Computed values

According to RPBE//rev-vdW-DF2, the reaction TiI4* + SiH3* → TiI3* + SiH3I* on Si-terminated C49-TiSi2(021) (axes a < c < b) (remark: this method puts whole depositions too far uphill; the surface itself rearranges) has a reaction energy relative to isolated adsorbed species, without coadsorbate interactions of 0.78 eV.
According to G0W0@r2SCAN + r2SCAN+rVV10 relaxation energies, a Si atom occupying a S lattice site (Si$_{\mathrm{S}}$) in rhombohedral molybdenum disulfide (on the 3a site with 3 Mo neighbours at a mean 2.40 Å) (remark: a lower state may be missing; not converged with the cell's size; not checked against measurements) has an E(2-/1-) - E$_{VBM}$ of 1.10 eV.
At the ωB97M-V//r2SCAN+rVV10 level, BuPO3H2 adsorbed on amorphous HfO2 with 6.7 OH per nm² (coverage 0.42 per nm², intact) (remark: not checked against measurements; one small patch, and a learned potential made the glass; at best metastable, as a reacted form is lower in r2SCAN+rVV10) shows an energy of adsorption, negative when adsorption is favorable of -2.03 eV.
At the transition-state theory on r2SCAN+rVV10 level, the ligand transfer F* + SiHCl(CH3)2 → Cl* + SiHF(CH3)2, which hands Cl to a top Zr atom (originally bonded to 6 F) on (100) face of β-ZrF$_4$ (1.54 nm² cell) (remark: this method missed its lab check on barriers) shows a log10 of the rate per vacant site in s⁻¹ for barrier crossing from the gas phase, 1 Torr and 150 °C of -0.3, a log10 of the rate per vacant site in s⁻¹ for barrier crossing from the gas phase, 1 Torr and 250 °C of -0.3, a log10 of the rate per vacant site in s⁻¹ for barrier crossing from the gas phase, 1 Torr and 350 °C of -0.2, a lg(k/s⁻¹) at 150 °C, reactant already adsorbed of 1.4, a lg(k/s⁻¹) at 250 °C, reactant already adsorbed of 3.4 and a lg(k/s⁻¹) at 350 °C, reactant already adsorbed of 4.7.
According to HSE06 on r2SCAN geometries, an O atom (bonded to 2 Ga and 2 Zn; 2.98 Å from the defect) at interstitial H (charge +1; as a hydroxyl; nearest metals Ga at 2.4 Å, Zn at 2.5 Å, Ga at 2.7 Å, Ga at 2.8 Å and Zn at 2.8 Å) in amorphous Ga-Zn-O with Ga:Zn = 2:1 (remark: such values missed their lab check; a learned potential made the glass) has a C_Q (e²qQ/h) of ¹⁷O of 3.75 MHz.
At the PBEsol on HSE06 geometries level, a vacancy of C next to a vacancy of Si in 4H-SiC in P63mc (4H polytype, charge 0, spin 1, on the hexagonal site of Si and the quasi-cubic site of C, about Cs symmetry, nucleus: C with 4 Si at 1.88 to 1.91 Å, 2.97 Å from the atom with the most spin, mean of 2 alike) (remark: the ground state is unsure) shows an A$_{iso}$(¹³C) of 5.99 MHz, a dipolar part of the ¹³C hyperfine interaction, (A∥ − A$_{iso}$)/2 of 1.70 MHz and a spin-up minus spin-down electron count in the atom's Voronoi cell of 0.032 electrons.
According to RPBE//rev-vdW-DF2, the reaction RuH2* + H* → RuH* + H2* on Al-terminated RuAl(100) (remark: a stray imaginary mode, so a lower structure may lie near; a lower minimum lies just before the saddle; no saddle was found on the path; the top lies below the separated reactants or products) has a ΔE$_{max}$ of the proposed path vs. separately adsorbed reactants of 1.11 eV.
At the scalar-relativistic ωB97M-V level, the Ti + Hf system (two neutral atoms in free space) (lowest electronic state found, relative to the separate atoms) (remark: not checked against measurements; lacks spin-orbit coupling, which matters here) shows an E$_{int}$ at R = 1 Å of 129.9 eV, an E$_{int}$ at R = 1.1 Å of 80.95 eV, an E$_{int}$ at R = 1.2 Å of 50.46 eV, an E$_{int}$ at R = 1.3 Å of 30.83 eV, an E$_{int}$ at R = 1.4 Å of 18.37 eV and an E$_{int}$ at R = 1.5 Å of 10.57 eV.
According to PBE0-D3(BJ)/SMD//B3LYP-D4, HF-mediated Si–N bond breaking with H$_3$O⁺ participation in the Si(NH$_2$)$_3$-N(SiH$_3$)$_2$ cluster model of SiN_x in aqueous media (3 further explicit waters, etchant at 1 mol/L, its parts already together, associative path) (remark: this method missed its lab check; in ωB97M-V/SMD it lies below a neighboring minimum, so is no barrier from that side) has a ΔG(TS2, 2 H transfers) vs. separated reactants at 25 °C of -42.6 kJ mol⁻¹ and a relative Gibbs energy of the third transition state (hydrogen transfer, 25 °C, separated reactants = 0) of -91.2 kJ mol⁻¹.
At the PBEsol level, interstitial H (H$_{\mathrm{i}}$) in rhombohedral lanthanum aluminate (in the lowest form on its migration path) (remark: rough, as the host's stress is far from linear; a rival form or path lies close; not checked against measurements) shows a lowest principal value of the elastic dipole tensor for q = +1, E$_F$ = E$_{VBM}$ (positive = expansive) of 0.4 eV, a P$_2$ (principal elastic dipole components ordered P$_1$ ≤ P$_2$ ≤ P$_3$, positive = expansive), q = +1, E$_F$ = E$_{VBM}$ of 3.0 eV and a highest principal component of the elastic dipole tensor, P$_{max}$ (charge state +1, Fermi level at the valence band maximum, positive for expansion of the host) of 11.4 eV.
According to LDA, R-type 2L-WS$_2$ in a sliding-induced stacking transition from AbA BcB to AbA CaC (at -4% biaxial strain, sites lettered from the bottom, anions in capitals) (remark: not checked against measurements; the LDA lacks long-range dispersion) has an interlayer binding energy E$_b$ of 11.77 meV Å⁻².
At the r2SCAN+rVV10 level, imidazole adsorbed on TiN(111), with a full layer of O in the places of the next N (coverage 1.08 per nm², intact) (remark: an idealized termination; a bond of the surface opens) shows a surface deformation energy of 1.38 eV, an adsorbate contribution to the deformation energy of 0.06 eV, an E$_{int}$ between the deformed adsorbate and surface of -2.38 eV and a dispersion component of the adsorption energy from the nonlocal correlation functional of -0.16 eV.